compound  symmetry  case  method  remark  result
F overlayer of adatoms on Si-terminated NiSi2(111)  -  A = 1.15 nm²  rev-vdW-DF2  -  work function of the adsorbate-covered surface at 7.8 per nm² 6.82 eV; mean atoms-in-molecules (Bader) net charge per adsorbate at 7.8 per square nanometre -0.84 e
N-adsorbed Cu(110) (θ = 8.4 N/nm², initially adsorbate-free surface)  -  cell area 0.72 nm²  RPBE//r²SCAN+rVV10  a rebuilt layer, which a real surface needn't reach; r2SCAN+rVV10 missed its lab check on level shifts  φ 4.68 eV; modification-induced work function change, ΔΦ 0.38 eV
isolated In atom on substrate-free 1T-TiS2 single layer with a cross-layer S vacancy pair on nearest-neighbour top and bottom sites  -  initial adsorption site, periodic layer of 46 atoms per supercell  r²SCAN+rVV10  -  WF, atom side 5.51 eV
tetragonal WSi2 (tungsten disilicide)  No. 139  substrate-free layer, 0.91 nm thick, parallel to the (110) plane, thickness of 4 atomic planes  RPBE on rescaled r²SCAN geometries  this method missed its lab check on elements' work functions  electron work function 4.23 eV
CN adlayer on the N-terminated ε-TaN(10-11) surface  -  A = 1.12 nm²  rev-vdW-DF2  at best metastable in rev-vdW-DF2; a forced packing, past saturation; lies above a mixture of thinner and denser layers in rev-vdW-DF2  work function of the adsorbate-covered surface at 11.6 per nm² 8.67 eV; mean atoms-in-molecules (Bader) net charge per adsorbate at 11.6 per square nanometre -0.39 e
adlayer of tmeda on Ni-terminated δ-Ni2Si(100) (axes b < a < c)  -  1.57 nm² cell, tmeda: tetramethylethylenediamine  rev-vdW-DF2  -  work function of the adsorbate-covered surface at 0.6 per nm² 3.73 eV; mean atoms-in-molecules (Bader) net charge per adsorbate at 0.6 per square nanometre 0.17 e; work function of the adsorbate-covered surface at 1.3 per nm² 2.93 eV; mean atoms-in-molecules (Bader) net charge per adsorbate at 1.3 per square nanometre 0.10 e; work function of the adsorbate-covered surface at 1.9 per nm² 2.69 eV; mean atoms-in-molecules (Bader) net charge per adsorbate at 1.9 per square nanometre 0.04 e
pseudomorphic Pb on Mg(0001)  -  3 monolayers  r²SCAN+rVV10  -  E_vac − EF 3.91 eV; shortest bond from the contact layer to a substrate Mg atom 3.24 Å; abs(μ_spin) per atom (Hirshfeld, top layer) 0.00 μ_B
tetragonal MoSi2 (molybdenum disilicide)  No. 139  isolated [100] nanowire with a diameter of 0.8 nm, made, Mo4Si8 per period, 12 atoms in total  PBEsol on rescaled r²SCAN geometries  this method missed its lab check on elements' work functions  electron work function 4.61 eV
C/RuSi(110) with mixed Ru/Si termination (CsCl-type)  -  A = 0.97 nm²  rev-vdW-DF2  the surface itself rearranges; lies above a mixture of thinner and denser layers in rev-vdW-DF2  work function of the adsorbate-covered surface at 6.2 per nm² 4.99 eV; mean atoms-in-molecules (Bader) net charge per adsorbate at 6.2 per square nanometre -1.78 e; work function of the adsorbate-covered surface at 8.2 per nm² 4.92 eV; mean atoms-in-molecules (Bader) net charge per adsorbate at 8.2 per square nanometre -1.72 e; work function of the adsorbate-covered surface at 10.3 per nm² 5.23 eV; mean atoms-in-molecules (Bader) net charge per adsorbate at 10.3 per square nanometre -1.81 e
Al/Rh-terminated RhAl(110) with an adlayer of F atoms  -  A = 1.01 nm²  rev-vdW-DF2  the surface itself rearranges; at best metastable in rev-vdW-DF2; may be far too high, as forms that rebuild the surface were set aside  work function of the adsorbate-covered surface at 13.8 per nm² 7.12 eV; mean atoms-in-molecules (Bader) net charge per adsorbate at 13.8 per square nanometre -0.86 e; work function of the adsorbate-covered surface at 15.8 per nm² 7.28 eV; mean atoms-in-molecules (Bader) net charge per adsorbate at 15.8 per square nanometre -0.85 e
an adlayer of atomic O on Al/Sc-terminated Al3Sc(111)  -  1.16 nm² cell  rev-vdW-DF2  lies above a mixture of thinner and denser layers in rev-vdW-DF2  work function of the adsorbate-covered surface at 3.4 per nm² 4.42 eV; mean atoms-in-molecules (Bader) net charge per adsorbate at 3.4 per square nanometre -1.66 e; work function of the adsorbate-covered surface at 6.9 per nm² 4.53 eV; mean atoms-in-molecules (Bader) net charge per adsorbate at 6.9 per square nanometre -1.67 e; work function of the adsorbate-covered surface at 10.3 per nm² 4.80 eV; mean atoms-in-molecules (Bader) net charge per adsorbate at 10.3 per square nanometre -1.65 e
Pt lattice-matched in-plane to an Fe(100) substrate  -  2 ML film  r²SCAN+rVV10  -  E_vac − EF 5.84 eV; shortest bond from the contact layer to a substrate Fe atom 2.56 Å; QTAIM (Bader) charge per atom of the first layer -0.38 e; abs(μ_spin) per atom (Hirshfeld, top layer) 0.12 μ_B; surface-layer d-band centre with respect to the Fermi level -1.81 eV
cubic Al (aluminum)  No. 225  substrate-free layer, 2.99 nm thick, parallel to the (111) plane, thickness of 13 atomic planes  RPBE on rescaled r²SCAN geometries  this method missed its lab check on elements' work functions  electron work function 3.96 eV
Me-amd-covered Ru(0001)  -  1.02 nm² cell, Me-amd: N,N'-dimethylacetamidinate  rev-vdW-DF2  -  work function of the adsorbate-covered surface at 3.9 per nm² 2.16 eV; mean atoms-in-molecules (Bader) net charge per adsorbate at 3.9 per square nanometre -0.52 e
cubic RuAl (ruthenium aluminide)  No. 221  substrate-free layer, 1.12 nm thick, parallel to the (111) plane, thickness 13 atomic layers, two Al-terminated surfaces, plus an ordered top-side H adlayer, areal density 6.5 at./nm²  DFT (r2SCAN)  this method missed its lab check on elements' work functions  WF (avg. of top and bottom faces) 4.58 eV
Rh grown pseudomorphically on clean θ-TaN(0001) with Ta termination  -  3 ML film  r²SCAN+rVV10  the slab's magnetism may be an artefact  E_vac − EF 4.73 eV; shortest bond from the contact layer to a substrate Ta atom 2.70 Å; QTAIM (Bader) charge per atom of the first layer -0.51 e; abs(μ_spin) per atom (Hirshfeld, top layer) 1.48 μ_B; surface-layer d-band centre with respect to the Fermi level -1.67 eV
pseudomorphic Re on Au(111)  -  3 monolayers  r²SCAN+rVV10  -  E_vac − EF 4.82 eV; shortest bond from the contact layer to a substrate Au atom 2.81 Å; QTAIM (Bader) charge per atom of the first layer 0.16 e; abs(μ_spin) per atom (Hirshfeld, top layer) 0.00 μ_B; surface-layer d-band centre with respect to the Fermi level -0.43 eV
cubic NiAl (nickel monoaluminide)  No. 221  isolated [110] nanowire with a diameter of 1.15 nm, made, Al18Ni18 per period, 36 atoms in total  DFT (r2SCAN)  this method missed its lab check on elements' work functions; magnetic here, unlike the bulk, perhaps spuriously  electron work function 4.48 eV
Ti lattice-matched in-plane to an V(100) substrate  -  1 atomic layer  r²SCAN+rVV10  the slab's magnetism may be an artefact  E_vac − EF 3.90 eV; shortest bond from the contact layer to a substrate V atom 2.62 Å; abs(μ_spin) per atom (Hirshfeld, top layer) 0.38 μ_B; surface-layer d-band centre with respect to the Fermi level 1.25 eV
bare Mo(110) surface  -  full inhibitor layer of hexafluoroacetylacetone (enol) (bound by Hhfac → C5HO2F6* + ½ H2), grafting density 2.6 molecules/nm², 1.54 nm² simulation cell  r²SCAN+rVV10  -  E_vac − EF 5.13 eV
an adlayer of NH3 on Co(0001)  -  0.85 nm² cell  rev-vdW-DF2  -  work function of the adsorbate-covered surface at 4.7 per nm² 2.73 eV; mean atoms-in-molecules (Bader) net charge per adsorbate at 4.7 per square nanometre -0.01 e; work function of the adsorbate-covered surface at 5.9 per nm² 2.59 eV; mean atoms-in-molecules (Bader) net charge per adsorbate at 5.9 per square nanometre -0.03 e
CH-covered W(110)  -  A = 1.14 nm²  rev-vdW-DF2  at best metastable in rev-vdW-DF2; lies above a mixture of thinner and denser layers in rev-vdW-DF2  work function of the adsorbate-covered surface at 11.4 per nm² 4.29 eV; mean atoms-in-molecules (Bader) net charge per adsorbate at 11.4 per square nanometre -0.88 e
an adlayer of CH2CHCH2 on Ir(211)  -  1.09 nm² cell  rev-vdW-DF2  -  work function of the adsorbate-covered surface at 3.7 per nm² 4.09 eV; mean atoms-in-molecules (Bader) net charge per adsorbate at 3.7 per square nanometre -0.17 e; work function of the adsorbate-covered surface at 4.6 per nm² 3.96 eV; mean atoms-in-molecules (Bader) net charge per adsorbate at 4.6 per square nanometre -0.19 e; work function of the adsorbate-covered surface at 5.5 per nm² 4.02 eV; mean atoms-in-molecules (Bader) net charge per adsorbate at 5.5 per square nanometre -0.20 e
Ag  Fm-3m  free-standing 0.98 nm diameter [111] nanowire, 31 atoms per repeat  RPBE on rescaled r²SCAN geometries  this method missed its lab check on elements' work functions  electron work function 3.88 eV
atomic carbon adsorbate layer on the Sc/Si-terminated ScSi(010) slab (bulk cell with c < a < b)  -  A = 1.16 nm²  rev-vdW-DF2  the surface itself rearranges; may be far too high, as forms that rebuild the surface were set aside  work function of the adsorbate-covered surface at 10.3 per nm² 3.23 eV; mean atoms-in-molecules (Bader) net charge per adsorbate at 10.3 per square nanometre -2.33 e
C6H6 adlayer on the Si-terminated C54 TiSi2(111) surface  -  A = 1.36 nm²  rev-vdW-DF2  -  work function of the adsorbate-covered surface at 0.7 per nm² 4.44 eV; mean atoms-in-molecules (Bader) net charge per adsorbate at 0.7 per square nanometre 0.01 e; work function of the adsorbate-covered surface at 1.5 per nm² 4.39 eV; mean atoms-in-molecules (Bader) net charge per adsorbate at 1.5 per square nanometre -0.01 e; work function of the adsorbate-covered surface at 2.2 per nm² 4.33 eV; mean atoms-in-molecules (Bader) net charge per adsorbate at 2.2 per square nanometre -0.02 e
pseudomorphic Pd on Cu(111)  -  2 monolayers  r²SCAN+rVV10  -  E_vac − EF 5.49 eV; shortest bond from the contact layer to a substrate Cu atom 2.64 Å; QTAIM (Bader) charge per atom of the first layer -0.07 e; abs(μ_spin) per atom (Hirshfeld, top layer) 0.00 μ_B; surface-layer d-band centre with respect to the Fermi level -2.31 eV
V lattice-matched in-plane to an Au(111) substrate  -  2 ML film  r²SCAN+rVV10  -  E_vac − EF 3.78 eV; shortest bond from the contact layer to a substrate Au atom 2.76 Å; QTAIM (Bader) charge per atom of the first layer 0.45 e; abs(μ_spin) per atom (Hirshfeld, top layer) 2.00 μ_B; surface-layer d-band centre with respect to the Fermi level 0.98 eV
overlayer of N atoms on HfSi(210) (Si termination, b < c < a)  -  A = 1.07 nm²  rev-vdW-DF2  the surface itself rearranges; may be far too high, as forms that rebuild the surface were set aside  work function of the adsorbate-covered surface at 15.9 per nm² 4.46 eV; mean atoms-in-molecules (Bader) net charge per adsorbate at 15.9 per square nanometre -1.95 e; work function of the adsorbate-covered surface at 16.8 per nm² 4.94 eV
cubic AlIr  No. 221  substrate-free layer, 1.05 nm thick, parallel to the (100) plane, 7 atomic planes thick, aluminum outermost on each side  DFT (r2SCAN)  this method missed its lab check on elements' work functions; magnetic here, unlike the bulk, perhaps spuriously  electron work function 4.21 eV
pseudomorphic Hf on Mg(0001)  -  2 monolayers  r²SCAN+rVV10  -  E_vac − EF 4.28 eV; shortest bond from the contact layer to a substrate Mg atom 3.20 Å; abs(μ_spin) per atom (Hirshfeld, top layer) 0.95 μ_B; surface-layer d-band centre with respect to the Fermi level 1.69 eV
V lattice-matched in-plane to an Nb(100) substrate  -  1 atomic layer  r²SCAN+rVV10  -  E_vac − EF 3.50 eV; shortest bond from the contact layer to a substrate Nb atom 2.70 Å; QTAIM (Bader) charge per atom of the first layer 0.04 e; abs(μ_spin) per atom (Hirshfeld, top layer) 2.25 μ_B; surface-layer d-band centre with respect to the Fermi level 1.05 eV